ordered Sr0.5Ca0.5Zn (space group Pmc21, #26) was studied in isotropic Eliashberg theory in r2SCAN, where its superconducting T_c within the isotropic approximation to Eliashberg theory equals 0.2 K.